Calculated properties

Compound & Symmetry & Case & Method & Remark & Result \\
\hline
beta-silicon nitride & P6$_3$/m & interstitial P atom, defect charge +2, spin moment 1 μ$_B$, 1×10²⁰ defects per cm³, phonon-electron scattering not included & PBEsol (partly with r2SCAN force constants) + T-matrix and Boltzmann transport & the same calculation in r2SCAN missed its lab check on dopants that give free carriers; the defect's scattering is probably a little low; leaves out scattering by the defect's spin or reorientation; this method makes the pure crystal's conductivity far too high & κ$_{lat}$ perpendicular to c at room temperature 63.9 W/(m·K); lattice contribution to the thermal conductivity in the c direction at room temperature 128 W/(m·K) \\
alpha-gallium(III) oxide & R$\bar{3}$c & C at the O position, q = -1, S = 1/2, no electron-phonon scattering, defect density 1e20 cm⁻³, orientational average & r2SCAN + T-matrix and Boltzmann transport & this method missed its lab check on dopants that give free carriers; leaves out scattering by the defect's spin or reorientation; the change in the bonds probably reaches beyond the atoms calculated & κ$_L$ (300 K, defect mass perturbation only) 16.3 W/(m·K) \\
cubic boron arsenide & F$\bar{4}$3m & Ni at the B position, defects of charge +1, ignoring scattering from mobile carriers & PBEsol (partly with r2SCAN force constants) + T-matrix and Boltzmann transport & the same calculation in r2SCAN missed its lab check on dopants that give free carriers; rough, as it's largely extrapolated to long waves; rough, as its electronic state depends on the k-points; the force constants are rough; sensitive to a small gap between the defect's levels & phononic thermal conductivity at room temperature with 1 × 10²¹ defects per cubic centimetre 24.5 W/(m·K) \\
rutile tin dioxide & P4$_2$/mnm & Cr at the Sn position, charge state 0, 2 unpaired spins, defect concentration 1e20 cm⁻³, isotropic average & r2SCAN + T-matrix and Boltzmann transport & this method missed its lab check; leaves out scattering by the defect's spin or reorientation & κ$_L$ (300 K, defect mass perturbation only) 42.3 W/(m·K); LTC at room temperature with the defect modelled solely by changes in interatomic force constants 41.0 W/(m·K) \\
monoclinic hafnia & P2$_1$/c & Mn at the Hf position, orientation-averaged, defect charge -2, spin moment 5 μ$_B$, concentration 1·10²⁰ cm⁻³, neglecting scattering by free electrons and holes & PBEsol (partly with r2SCAN force constants) + T-matrix and Boltzmann transport & the same calculation in r2SCAN missed its lab check on dopants that give free carriers; the defect's scattering is probably a little low; leaves out scattering by the defect's spin or reorientation; the host's anharmonic force constants fit less well than usual & LTC at room temperature with the defect modelled solely by changes in interatomic force constants 10.2 W/(m·K) \\
4H-SiC & P63mc & Ni on Si's site, 4H polytype, hexagonal (h) Si site, charge -2, 2 unpaired electrons, no free-carrier scattering, averaged over directions & PBEsol (partly with r2SCAN force constants) + T-matrix and Boltzmann transport & the same calculation in r2SCAN missed its lab check on dopants that give free carriers; the defect's scattering is probably a little low; leaves out scattering by the defect's spin or reorientation; rough, as it's largely extrapolated to long waves; from a small supercell, whose images affect the defect strongly; the force constants are rough; sensitive to a small gap between the defect's levels & phononic thermal conductivity at room temperature with 1 × 10²¹ defects per cubic centimetre 15.3 W/(m·K) \\
bixbyite In2O3 & Ia-3 & B on In's site, C2-symmetric In site, charge +3, 1 unpaired electron, B relaxed off the site, no free-carrier scattering, 1e20 defects/cm³ & HSE06 (partly with r2SCAN force constants) + T-matrix and Boltzmann transport & the same calculation in r2SCAN missed its lab check on dopants that give free carriers; leaves out scattering by the defect's spin or reorientation & κ$_L$ (300 K, defect mass perturbation only) 12.2 W/(m·K) \\
indium gallium zinc oxide & R3m & As at the In position, ordered model, charge q = 0, n$_{def}$ = 1×10²⁰ cm⁻³ & r2SCAN + T-matrix and Boltzmann transport & this method missed its lab check; the real, disordered material conducts heat much less well & lattice contribution to the thermal conductivity in the c direction at room temperature 15.4 W/(m·K) \\
wurtzite AlN & P63mc & interstitial P, charge +5, no free-carrier scattering, 1e20 defects/cm³, averaged over directions & r2SCAN + T-matrix and Boltzmann transport & this method missed its lab check on dopants that give free carriers; the defect's scattering is probably a little low; its structure depends on the supercell's size & lattice thermal conductivity at room temperature with defect scattering from force-constant changes only (defect mass neglected) 135 W/(m·K) \\
sphalerite zinc selenide & - & C at the Se position, q = -2, defect density 1×10²⁰ cm⁻³, without phonon-carrier scattering & HSE06 (partly with r2SCAN force constants) + T-matrix and Boltzmann transport & the same calculation in r2SCAN missed its lab check on dopants that give free carriers; the defect's scattering is probably a little low & LTC at room temperature with the defect modelled solely by changes in interatomic force constants 13.1 W/(m·K) \\